Simulation summary

transition-state theory with Eckart tunneling on ωB97M-V//ωB97X-D3(BJ) predicts that the gas-phase reaction MoO2Br2 + CH3CH2OH → MoO2(CH3CH2O)Br + HBr (remark: this method missed its lab check on rates) has a log10 of the fraction of collisions leading to reaction at 100 °C (high-pressure limit) of -9.5, a log10 of the fraction of collisions leading to reaction at 200 °C (high-pressure limit) of -8.8, a log10 of the fraction of collisions leading to reaction at 300 °C (high-pressure limit) of -8.2 and a log10 of the fraction of collisions leading to reaction at 400 °C (high-pressure limit) of -7.8.

RPBE gives an isolated Ru adatom on Ta(110) with 25% Pb in the top layer (remark: the same calculation in r2SCAN+rVV10 missed its lab check on metal adatoms; the added element's arrangement is assumed) a ΔE_ads from the free atom (negative = exothermic) of -5.749 eV.

HSE06 on r2SCAN geometries gives an O atom (bonded to 2 Ga and 1 Zn; to 2 Ga and 2 Zn without the defect; 2.90 Å from the defect) at an O vacancy (charge +2; the missing O was bonded to 2 Ga and 1 Zn; nearest metals Ga at 1.9 Å, Zn at 2.6 Å, Ga at 2.6 Å, Ga at 3.3 Å and Zn at 3.4 Å) in a-InGaZnO (In:Ga:Zn = 1:3:2) (remark: such values missed their lab check; a learned potential made the glass) a ¹⁷O quadrupolar coupling constant C_Q of 5.25 MHz.

HSE gives the Ca_Ga–V_N pair in alpha-gallium(III) nitride (charge +1, spin 1/2, about Cs symmetry, nucleus: Ga with 3 N at 1.88 to 1.89 Å, 3.61 Å from the atom with the most spin) (remark: rough, as it's sensitive to the k-mesh; the isotropic part lacks core polarization) an isotropic hyperfine parameter a(⁶⁹Ga) of -14.4 MHz and a ⁶⁹Ga anisotropic hyperfine parameter b (A∥ = a + 2b) of 21.3 MHz.

LAK on r2SCAN geometries gives a Zn atom (neighbours O at 1.96, 2.01, 2.11, 2.15 and 2.30 Å; nearest metal Ga at 2.86 Å; 4.2 Å from the defect) at an O vacancy holding one H (charge 0; as H on metal; the missing O was bonded to 2 Ga and 1 Zn; nearest metals Ga at 1.8 Å, Ga at 1.9 Å, Zn at 3.3 Å, Ga at 3.3 Å and Ga at 3.3 Å) in a-Ga-Zn-O (cation ratio Ga:Zn = 2:1) (remark: not checked against measurements; a learned potential made the glass; the structure isn't a minimum in HSE06; it may ionize in a larger cell; the isotropic part lacks core polarization; this form is never the stable one in HSE06) a ⁶⁷Zn isotropic hyperfine parameter A_iso of 11.6 MHz, a principal ⁶⁷Zn hyperfine coupling constant of smallest magnitude of 11.1 MHz, an intermediate-magnitude principal value of the ⁶⁷Zn hyperfine tensor of 11.4 MHz and a largest-magnitude principal value of the ⁶⁷Zn hyperfine tensor of 12.3 MHz.

PBEsol ΔSCF on r2SCAN geometries gives an added Al atom (bonded to 6 O at 1.89 to 2.11 Å; 2.1 Å into the amorphous Al2O3 from the electrode's outer plane) at Al on N's site (2.1 Å into the amorphous Al2O3 from the electrode's outer plane) in a stack of TiN(001)/a-Al2O3/TiN(001) stack with 5.2 extra O atoms per nm² (remark: atoms' shifts narrowly missed their lab check; one small model of the interface; the stack has a lower, rebuilt form; includes a wider rearrangement of the stack; atoms move off their sites; the shift's zero is unsure by a few tenths of an eV; the frozen core made Al's shifts 12% off in test molecules) an Al 2p BE shift (reference: mean peak position in defect-free amorphous Al2O3, 3–5.5 Å from the metal) of 0.96 eV, an Al 2p binding-energy shift excluding final-state screening, referenced to the average 3 to 5.5 Å from the metal in amorphous Al2O3 without the defect of 1.29 eV and an Al 2p final-state shift relative to the mean line of defect-free amorphous Al2O3 between 3 and 5.5 Å from the metal of -0.33 eV.

r2SCAN+rVV10 predicts that Hf0.5Zr0.5O2 (polar orthorhombic, No. 29) doped with Y on 3.12% of cation sites and F on 1.56% of anion sites (fully relaxed, one Zr16Hf15YO63F special quasirandom structure (SQS), single-domain, x_1 along the long axis and x_3 along P, with P referenced to fluorite) (remark: not checked against measurements) has a stiffness tensor element c44 of 91 GPa, a stiffness tensor element c55 of 92 GPa and a stiffness tensor element c66 of 130 GPa.

r2SCAN on HSE06 geometries predicts that Be_i in diamond cubic silicon (Fd-3m, #227) (charge +1, spin 1/2, about D3d symmetry, nucleus: Si with 4 Si at 2.35 to 2.36 Å, 5.24 Å from the atom with the most spin, mean of 12 alike) has a net spin within the atom's Voronoi cell of 0.008 electrons.

LAK on r2SCAN geometries predicts that c-BN:S (F-43m) with S_N on 1.56% of N sites, 1.3×10²¹ cm⁻³ (periodic neutral impurities, r2SCAN lattice of the undoped host, spin-orbit coupling neglected) (remark: the same calculation in HSE06 missed its lab check) has a Drude effective mass of the dopant-free host with as many conduction electrons, modelled with rigid bands of 0.426 m₀ and an unscreened plasma energy of the undoped host in the rigid-band approximation at the same electron concentration of 2.07 eV.

PBEsol ΔSCF on r2SCAN geometries gives the C_B–Mg_B pair in c-boron nitride (charge 0, atom: N with 1 C at 1.43 Å, 2 B at 1.55 Å and 1 Mg at 1.84 Å, 1.4 Å from the defect) (remark: such values missed their lab check) an EB(N 1s) − EB(N 1s, perfect crystal) of -0.09 eV.

vdW-DF2 predicts that SiH2(NHtBu)2 adsorbed on bare TiN(111), ending in Ti (molecular adsorption, coverage 0.68 nm⁻²) (remark: the same calculation in r2SCAN+rVV10 missed its lab check; at best metastable, as a reacted form is lower in r2SCAN+rVV10) has an adsorption energy (negative if bound) of -2.38 eV.

optB86b-vdW gives a parallel bilayer of CdCl2 on ZrSe2 sliding from AbC AbC to AbC BcA stacking (sites lettered from the bottom, anions in capitals, strained to a common lattice) (remark: not checked against measurements; sensitive to the choice of valence shells) an Eb (AbC AbC) of 18.09 meV/Å^2, a sliding energy barrier from AbC AbC stacking of 19.23 meV per unit cell, a ΔEb/A for sliding out of AbC AbC stacking of 1.553 meV/Å^2, a sliding barrier out of AbC BcA stacking of 7.82 meV per unit cell and an interlayer shear strength τs out of AbC AbC stacking of 321 MPa.

HSE06 at r2SCAN's lattice gives the Si_Zr–V_O pair in m-zirconium dioxide (net charge +2, O site (CN = 4) + O site (CN = 3), symmetry C1) an average distance between the defect Si atom and 4 neighboring O atoms of 1.676 Å.

r2SCAN ΔSCF on r2SCAN+rVV10 geometries predicts that a surface O atom (bonded to H and Zn, and to Al of the adsorbate; accepting an H bond from O; 0.1 Å above the adsorbate-free surface's top heavy atom) beside the adsorbed product of the step O-H* + AlMe3 → O-AlMe2* + CH4 on hydroxylated hexagonal (wurtzite) ZnO(10-10) with terminal OH at 3.0, bridging OH at 3.0 and H2O at 3.0 per nm² (at a coverage of 0.75/nm²) (remark: its lab check passed, but had no case like this; the product may have lower forms) has an O 1s core ionization energy (relative to the vacuum level of the surface with no adsorbate, calibrated using one experimental peak) of 537.17 eV, an O 1s relative binding energy (substrate line set to zero) of 2.22 eV, an O 1s initial-state shift vs. the substrate line of 0.68 eV and a final-state contribution to the O 1s core-level shift relative to the substrate peak of 1.54 eV.

HSE predicts that an H interstitial near the interface of pseudomorphic Al0.5Ga0.5N with GaN(0001) (2.4 Å into the Al0.5Ga0.5N from interface 1, the Ga face, (0001), of GaN against Al0.5Ga0.5N, bonded to 1 N at charge +1, bonded to 1 Al + 2 Ga at charge -1) (remark: one site in one model; a metastable level; this method missed its lab check) has a vertical CTL from q = 0 to q = -1 with respect to the GaN VBM of 3.08 eV, an E_rel (q: 0 → -1, after the vertical transition) of 1.22 eV, a vertical CTL from q = -1 to q = 0 with respect to the GaN VBM of 0.87 eV, an E_rel (q: -1 → 0, after the vertical transition) of 0.99 eV and a total mass-weighted displacement, 0/-1 of 2.0 amu^½ Å.

r²SCAN predicts that Hf migration by the vacancy mechanism in NbAl3 (I4/mmm) (on Al's site, paired with a vacancy of Al) (remark: not checked against measurements) has a binding energy of the solute–vacancy pair (positive values mean binding) of 0.21 eV.